## hexagonal zinc oxide in P6₃mc, #186, wurtzite phase, strained uniaxially along the (101̄0) normal, zero transverse strain
DFT-r2SCAN results
true stress in tension at 16.5% strain: 25.8 GPa
true stress in tension at 18% strain: 25.6 GPa
true stress in tension at 21% strain: 13.9 GPa

## germanium, Hg substitutional (Hg(Ge)), at the measured lattice, charge -1, spin 1/2, about Cs symmetry, nucleus: Ge with 4 Ge at 2.43 to 2.46 Å, 6.26 Å from the atom with the most spin
r2SCAN on HSE06 geometries results
remark: probably depends on the cell's size; sensitive to the k-mesh
local spin population from Voronoi analysis: 0.016 electrons

## Ni(Me-amd)2 adsorbed on Al/Ni-terminated NiAl(110) precovered with 5.5 C2H5 per nm², 1.64 nm² cell, Me-amd: N,N'-dimethylacetamidinate
optB88-vdW//rev-vdW-DF2 results
remark: the same calculation in rev-vdW-DF2 missed its lab check on clean surfaces; the layer rearranges into a lower form than its reference; it binds differently on the clean surface
change in E_ads with respect to the pristine surface (positive = less strongly bound): 2.41 eV

## hydroxylated (001) surface of monoclinic HfO₂ with 7.6 bridging OH groups per nm², O atom (bonded to C, and to Hf of the surface; accepting an H bond from O) of intact adsorbed hexafluoroacetylacetone (enol), at a coverage of 0.95/nm²
r2SCAN ΔSCF on r2SCAN+rVV10 geometries results
remark: its lab check passed, but had no case like this; at best metastable, as a reacted form is lower
O 1s core-level binding energy (CLBE, from the surface's pre-adsorption vacuum level, aligned to one measured peak): 536.53 eV
oxygen 1s core-electron binding energy shift (ΔCEBE) from the same level in the substrate: 1.23 eV
ΔBE_initial(O 1s) vs. substrate peak: 0.40 eV
screening component of the substrate-referenced oxygen 1s binding-energy shift: 0.83 eV

## monoclinic (P21/c) Hf0.75Zr0.25O2 with Mg on 3.12% of the cation sites and compensating vacancies on 1.56% of the O sites, stress-free, one quasi-random Hf23Zr8MgO63 cell
r2SCAN+rVV10 results
Bader charge of Mg (average): 1.77 e
Bader charge of Hf (average): 2.72 e
Bader charge of Zr (average): 2.68 e
Bader charge of O (average): -1.36 e

## As dangling bond (backed by one As, one Ga and one In) with added O near the interface of Al₂O₃ on As-terminated In₀.₅Ga₀.₅As(001), 0.9 Å inside the In₀.₅Ga₀.₅As from interface 1, where its top As-terminated (001) surface meets Al₂O₃
HISS results
remark: one site in one model; shallow levels aren't counted; a lower structure may be missing; the passivant also bonds to other atoms; the passivant doesn't stay bonded at the defect; the defect moves or rebonds away from this site
stable charge state q at EF = EV (In₀.₅Ga₀.₅As): -1 e
favored charge state under n-type-limit conditions, EF = EC of In₀.₅Ga₀.₅As: -3 e

## alpha-alumina, H–Ga complex (Hᵢ–Ga(Al)), spin state with total moment 1 μB for defect charge -2 and 0 μB for defect charge -3, metastable form of the defect at charge -2
HISS results
remark: it has rearranged away from the named sites; the pair isn't bound at some charges; such values missed their lab check
free-to-bound emission linewidth at 0 K (hole capture in charge state -3): 0.84 eV

## monoclinic BiSbTe₃ in P2/m, #10, Al incorporated on the Sb sublattice (Al(Sb)), ordered alloy
DD-RSH-CAM results
remark: a further charge may be stable; this method missed its lab check
stable dopant charge state q (the only one): 0.00 e

## clean β-Ga₂O₃(010) slab, surface Ga atom (bonded to 3 O, and to Cl of the adsorbate; 0.1 Å below the adsorbate-free surface's top heavy atom; one of 4 alike) beside reacted SiCl4 (split into Cl2Si (on O) and 2 × Cl (on Ga)), at a coverage of 0.73/nm²
PBEsol ΔSCF on r2SCAN+rVV10 geometries results
remark: its lab check passed, but had no case like this; the surface is metastable, as it has a lower form; other products may be lower
gallium 2p3/2 core-electron binding energy shift (ΔCEBE) from the same level in the substrate: 0.42 eV

## interstitial F in amorphous Ga-Zn-O with an Ga/Zn atomic ratio of 1/2, avg. over sites
DD-PBE0 + transition-state theory with r2SCAN prefactors results
remark: a learned potential made the glass; not checked against measurements; a lower hop is often missed; one hop doesn't show how mobile it is
log10 ν for the lowest-barrier F move to another site, ν in s⁻¹, q = -1, at 100 °C: 1.2
log10 ν for the lowest-barrier F move to another site, ν in s⁻¹, q = -1, at 250 °C: 4.6
log10 ν for the lowest-barrier F move to another site, ν in s⁻¹, q = -1, at 400 °C: 6.5

## excess carbon atom in a-Ta₄N₅, avg. over cells, w/o tunneling
r2SCAN + harmonic transition-state theory results
remark: not checked against measurements; a most stable site has a host atom moved to another place, and a lower one may have been missed; an unconverged hop may be higher; a cell of the glass isn't fully settled; the settled glass's own saddles weren't calculated, which makes the barrier unsure; for H in metallic glasses such barriers are mostly above the measured ones; a learned potential made the glass; may be off by several orders of magnitude
log₁₀[D(25 °C)/(m²/s)]: -77.4
log₁₀[D(100 °C)/(m²/s)]: -63.2
log₁₀[D(400 °C)/(m²/s)]: -38.0

## magnesium aluminate spinel, Sc incorporated on the Al sublattice (Sc(Al)), using elemental reference phases for the atomic chemical potentials
rev-vdW-DF2 with HSE06 band edges results
remark: not checked against measurements
ΔHf (EF = E_VBM + Eg/2): -0.47 eV
stable charge state q at midgap EF: 0.00 e

## a-In–Ga–Zn–O with cation ratio In:Ga:Zn = 10:1:1, In atom (bonded to 5 O; 3.32 Å from the defect) at interstitial H (charge -1; as H on metal; nearest metals Ga at 1.6 Å, In at 2.9 Å, In at 3.1 Å, Zn at 3.2 Å and In at 3.3 Å)
DFT-r2SCAN results
remark: not checked against measurements; a learned potential made the glass; the structure isn't a minimum in HSE06; usually not the lowest form at this charge; without the cell's charged background, about 0.2 eV higher per unit of positive charge; with the core hole its sign may differ
initial-state In 1s core-level shift (CLS) from the mean In binding energy in the defect-free film: 0.26 eV
defect-induced initial-state shift in the In 1s binding energy of the same atom: 0.07 eV

## the reaction Mo(CH2CHCH2)Cp(CO)2* + O* → Mo(cyclo[CCHCHCHCH])(CH2CHCH2)(CO)2* + OH* on Mo(321) precovered with 10.8 O per nm², 1.67 nm² cell
optB88-vdW//rev-vdW-DF2 results
remark: the same calculation in rev-vdW-DF2 missed its lab check on clean surfaces' barriers; an adsorbed state may be short-lived; it may split as it lands
activation barrier from reactants adsorbed at infinite separation: 2.01 eV

## exchange reaction Hf(CH₃)₃I(g) + Al(CH₃)₃(g) → Hf(CH₃)₄(g) + Al(CH₃)₂I(g)
ωB97M-V//ωB97X-D3(BJ) results
remark: not checked against measurements
heat of reaction ΔH at 298 K: 38.4 kJ/mol
reaction Gibbs energy ΔrG at 100 °C and 1 bar: 37.3 kJ/mol
reaction Gibbs energy ΔrG at 200 °C and 1 bar: 36.5 kJ/mol
reaction Gibbs energy ΔrG at 300 °C and 1 bar: 35.5 kJ/mol
reaction Gibbs energy ΔrG at 400 °C and 1 bar: 34.5 kJ/mol

## a-In–Ga–Zn–O with cation ratio In:Ga:Zn = 2:1:2, O atom (bonded to 2 In and 1 Ga; 3.19 Å from the defect) at an O vacancy holding one H (charge +1; as H on metal; the missing O was bonded to 1 In, 1 Ga and 1 Zn; nearest metals Ga at 1.9 Å, Zn at 2.2 Å, Zn at 2.7 Å, In at 3.0 Å and Ga at 3.7 Å)
DFT-r2SCAN results
remark: such values missed their lab check; a learned potential made the glass
¹⁷O quadrupole coupling constant (C_Q): 5.76 MHz
asymmetry parameter η of the electric field gradient tensor: 0.33